| crystal | case | functional | remark | result |
|---|---|---|---|---|
| aminated m-HfO2(001) (bridging NH2: 3.8 nm⁻², bridging OH: 3.8 nm⁻²) | band of the bend of OH bonded to two Hf (the higher in wavenumber of 2 such; 3 modes per cell) at the reacting site before the step N-H* + HfCl4 → N-HfCl3* + HCl, cell covering 1.1 square nanometres | DFT-PBEsol | not checked against measurements; rough, from few k-points | IR intensity per cell summed over both in-plane directions 420 km/mol |
| fully H-covered Si(111) surface (one terminal H per first-layer Si) | band of the bend of SiH bonded to three Si (10 modes per cell) at the reacting site before the step Si-H* + Hf(NEtMe)4 → Si-Hf(NEtMe)3* + HNEtMe, cell covering 1.2 square nanometres | r2SCAN+rVV10 | not checked against measurements | absolute IR intensity A per cell (E-field perpendicular to the surface) 0.0 km/mol |
| O-covered W(110) (2×1, 0.5 ML, threefold hollows) | band of the rock of CH3 bonded to N (the 2nd highest in wavenumber of 3 such; one mode per cell) at the reacting site after the step SiMe3(NMe2) → SiMe3* + NMe2*, cell covering 1.1 square nanometres | DFT-PBEsol | not checked against measurements; the product may have lower forms | absolute IR intensity A per cell (E-field perpendicular to the surface) 0.9 km/mol |
| amorphous InGaZnO4 slab bearing 6.9 OH per square nanometer of surface | band of the bend of OH bonded to Ga and In (one mode per cell) at the reacting site after the step O-H* + O-SiMe2(NMe2)* → (O)2SiMe2* + HNMe2 (earlier: SiMe2(NMe2)2 binds at O-H and loses NMe2 as HNMe2), cell covering 1.2 square nanometres | rev-vdW-DF2 | not checked against measurements; one small patch, and a learned potential made the glass; the product may have lower forms | absolute IR intensity A per cell (E-field perpendicular to the surface) 0.8 km/mol |